* monoclinic Ca2Bi2O7 (space group C2/m), in the Ca2V2O7 lattice: DFT-HSE06 calculated electronic band gap 2.25 eV